Simulation summary

When ordered Hf0.5Zr0.5Cl4 (space group No. 3) is calculated with DFT-LDA (remark: doubtful: it includes the strain energy of another functional's geometry), the energy of mixing from HfCl4 and ZrCl4 in the P2/c structure is -0.134 meV/atom.